DFT results

Calculations on intermetallic CaPd4AlSn2 (R-3m) with DFT (r2SCAN) yield an ε_2^inter(0.5 eV) of 39, an ε_2^inter(0.75 eV) of 22, an ε_2^inter(1 eV) of 17, an ε_2^inter(1.25 eV) of 13, an ε_2^inter(1.5 eV) of 11 and an ε_2^inter(2 eV) of 11.
Calculations on intermetallic SrCa2YRh (P4/mmm) with DFT (r2SCAN) yield an ε_2^inter(3 eV) of 6.4 and an ε_2^inter(5 eV) of 2.0.
Calculations on TiNbAl2 (P4/mmm) with DFT (r2SCAN) yield an ε_2^inter(0.5 eV) of 46, an ε_2^inter(0.75 eV) of 47, an ε_2^inter(1 eV) of 33, an ε_2^inter(1.25 eV) of 27, an ε_2^inter(1.5 eV) of 22 and an ε_2^inter(2 eV) of 15.
Calculations on Sn5Te4S (I4/mmm) with r2SCAN+rVV10 yield an ε_2^inter(0.5 eV) of 18, an ε_2^inter(0.75 eV) of 24, an ε_2^inter(1 eV) of 39, an ε_2^inter(1.25 eV) of 53, an ε_2^inter(1.5 eV) of 61 and an ε_2^inter(2 eV) of 47.
Calculations on CaMgSi2 (Pnma) with DFT (r2SCAN) yield an ε_2^inter(3 eV) of 17 and an ε_2^inter(5 eV) of 7.4.
Calculations on intermetallic BaCo2Al9 (P6/mmm) with DFT (r2SCAN) yield an ε_2^inter(3 eV) of 20 and an ε_2^inter(5 eV) of 7.3.
With r2SCAN+rVV10, we obtain for CaAgSb2 (calcium silver antimonide) (P4/nmm) an ε_2^inter(3 eV) of 7.4 and an ε_2^inter(5 eV) of 6.7.
With DFT (r2SCAN), we obtain for BaRh3Si2 (barium rhodium silicide) (P6/mmm) an ε_2^inter(3 eV) of 8.4 and an ε_2^inter(5 eV) of 5.9.
With DFT (r2SCAN), we obtain for Sc4GaAlN2 (P-6m2) an ε_2^inter(3 eV) of 7.8 and an ε_2^inter(5 eV) of 7.7.
Calculations on intermetallic LaNi3PdGa (P2/m) with DFT (r2SCAN) yield an ε_2^inter(3 eV) of 10 and an ε_2^inter(5 eV) of 6.3.
With DFT (r2SCAN), we obtain for CaLa4Ag5 (P4/mmm) an ε_2^inter(0.5 eV) of 61, an ε_2^inter(0.75 eV) of 39, an ε_2^inter(1 eV) of 24, an ε_2^inter(1.25 eV) of 18, an ε_2^inter(1.5 eV) of 13 and an ε_2^inter(2 eV) of 11.
Calculations on Sc8P3NS3 (R-3m) with DFT (r2SCAN) yield an ε_2^inter(0.5 eV) of 40, an ε_2^inter(0.75 eV) of 15, an ε_2^inter(1 eV) of 15, an ε_2^inter(1.25 eV) of 13, an ε_2^inter(1.5 eV) of 8.2 and an ε_2^inter(2 eV) of 4.9.
With r2SCAN+rVV10, we obtain for Y4GaTe3 (yttrium gallium telluride) (Cmmm) an ε_2^inter(0.5 eV) of 10, an ε_2^inter(0.75 eV) of 10, an ε_2^inter(1 eV) of 17, an ε_2^inter(1.25 eV) of 14, an ε_2^inter(1.5 eV) of 11 and an ε_2^inter(2 eV) of 7.1.
Calculations on intermetallic Sc5MgAg6 (Immm) with DFT (r2SCAN) yield an ε_2^inter(0.5 eV) of 68, an ε_2^inter(0.75 eV) of 23, an ε_2^inter(1 eV) of 14, an ε_2^inter(1.25 eV) of 9.7, an ε_2^inter(1.5 eV) of 7.5 and an ε_2^inter(2 eV) of 7.7.
Calculations on Ta5AlP2 (tantalum aluminum phosphide) (I4/mcm) with DFT (r2SCAN) yield an ε_2^inter(3 eV) of 15 and an ε_2^inter(5 eV) of 12.
With DFT (r2SCAN), we obtain for intermetallic CrMnRuSn (F-43m) an ε_2^inter(0.5 eV) of 16, an ε_2^inter(0.75 eV) of 18, an ε_2^inter(1 eV) of 11, an ε_2^inter(1.25 eV) of 11, an ε_2^inter(1.5 eV) of 15 and an ε_2^inter(2 eV) of 19.
Calculations on intermetallic YbPdGa (Pnma) with DFT (r2SCAN) yield an ε_2^inter(3 eV) of 8.7 and an ε_2^inter(5 eV) of 5.0.
With DFT (r2SCAN), we obtain for intermetallic CaPd4Zn8 (I4/mmm) an ε_2^inter(3 eV) of 7.9 and an ε_2^inter(5 eV) of 5.4.
With DFT (r2SCAN), we obtain for intermetallic La6RhPt5 (C2/m) an ε_2^inter(0.5 eV) of 4.1, an ε_2^inter(0.75 eV) of 1.7, an ε_2^inter(1 eV) of 2.1, an ε_2^inter(1.25 eV) of 12, an ε_2^inter(1.5 eV) of 26 and an ε_2^inter(2 eV) of 21.
Calculations on Zr6MnSi2 (zirconium manganese silicide) (P-62m) with DFT (r2SCAN) yield an ε_2^inter(3 eV) of 14 and an ε_2^inter(5 eV) of 9.6.
Calculations on FePtO4 (iron platinum oxide) (Cmmm) with r2SCAN+U yield an ε_2^inter(3 eV) of 5.8 and an ε_2^inter(5 eV) of 5.9.
Calculations on La2AuAl7 (P4mm) with DFT (r2SCAN) yield an ε_2^inter(0.5 eV) of 92, an ε_2^inter(0.75 eV) of 57, an ε_2^inter(1 eV) of 52, an ε_2^inter(1.25 eV) of 39, an ε_2^inter(1.5 eV) of 32 and an ε_2^inter(2 eV) of 27.
Calculations on SrPd5Si2 (strontium palladium silicide) (Immm) with DFT (r2SCAN) yield an ε_2^inter(3 eV) of 9.5 and an ε_2^inter(5 eV) of 4.8.
Calculations on intermetallic Ba2Pd6GaAl (R-3m) with DFT (r2SCAN) yield an ε_2^inter(0.5 eV) of 56, an ε_2^inter(0.75 eV) of 62, an ε_2^inter(1 eV) of 34, an ε_2^inter(1.25 eV) of 33, an ε_2^inter(1.5 eV) of 30 and an ε_2^inter(2 eV) of 14.
With DFT (r2SCAN), we obtain for intermetallic HfNbMo2 (P4/mmm) an ε_2^inter(3 eV) of 19 and an ε_2^inter(5 eV) of 16.
Calculations on CaCuSi2 (calcium copper silicide) (P2_1/m) with DFT (r2SCAN) yield an ε_2^inter(3 eV) of 17 and an ε_2^inter(5 eV) of 8.3.
With DFT (r2SCAN), we obtain for intermetallic Ag5Ga4 (I4/mmm) an ε_2^inter(0.5 eV) of 146, an ε_2^inter(0.75 eV) of 73, an ε_2^inter(1 eV) of 62, an ε_2^inter(1.25 eV) of 47, an ε_2^inter(1.5 eV) of 30 and an ε_2^inter(2 eV) of 18.
With DFT (r2SCAN), we obtain for intermetallic NbRh2Ir (P4/mmm) an ε_2^inter(3 eV) of 39 and an ε_2^inter(5 eV) of 9.4.
With DFT (r2SCAN), we obtain for Cu2Si2AsP3 (C2) an ε_2^inter(0.5 eV) of 47, an ε_2^inter(0.75 eV) of 20, an ε_2^inter(1 eV) of 10, an ε_2^inter(1.25 eV) of 8.8, an ε_2^inter(1.5 eV) of 8.6 and an ε_2^inter(2 eV) of 2.7.
Calculations on intermetallic YCo4Al (P-6m2) with DFT (r2SCAN) yield an ε_2^inter(0.5 eV) of 96, an ε_2^inter(0.75 eV) of 66, an ε_2^inter(1 eV) of 51, an ε_2^inter(1.25 eV) of 30, an ε_2^inter(1.5 eV) of 27 and an ε_2^inter(2 eV) of 18.
With DFT (r2SCAN), we obtain for Sc4HfAg3 (P4/mmm) an ε_2^inter(0.5 eV) of 62, an ε_2^inter(0.75 eV) of 47, an ε_2^inter(1 eV) of 25, an ε_2^inter(1.25 eV) of 21, an ε_2^inter(1.5 eV) of 13 and an ε_2^inter(2 eV) of 9.1.
With DFT (r2SCAN), we obtain for intermetallic Sr2In7Ga (P-4m2) an ε_2^inter(0.5 eV) of 64, an ε_2^inter(0.75 eV) of 27, an ε_2^inter(1 eV) of 20, an ε_2^inter(1.25 eV) of 26, an ε_2^inter(1.5 eV) of 29 and an ε_2^inter(2 eV) of 26.